DFT results

crystal  space group  system  functional  remark  result
SrGaAlS4  P4/nbm  Ga on Sr's site, in the growth that favours it most  r2SCAN with HSE06 band edges  further charges may be stable  defect formation energy at mid-gap 1.47 eV
Zn3BeSe4  I-42m  -  r²SCAN  -  E_hull 10 meV/atom; energy of cohesion 3.15 eV atom⁻¹; ρ 5.10 g/cm³
cubic Laves phase GdFe2  -  (100) surface plane, terminated by a half layer of Fe, with Gd beneath  r²SCAN  -  surface energy 1.48 J/m^2
Ag1 Ba1 S3 Sc1  Pnma, No. 62  N replacing S, on the 4c site with fractional coordinates (0.41, 0.25, 0.07)  DD-RSH-CAM  -  (+1/−1) transition level above the valence band 0.42 eV; (+1/−1) transition level below the conduction band 1.91 eV